InGaS3 (space group P61, hexagonal)
functional: r2SCAN meta-GGA
electronic dielectric permittivity εel (r2SCAN meta-GGA): 5.55